BaCaAg2As2 [P-3m1], -2% biaxial strain in the (11-20) plane by GGA-PBEsol → strain-induced change in total energy 6.906 meV per atom, mean in-plane stress σ∥ (positive = tensile) -2.317 GPa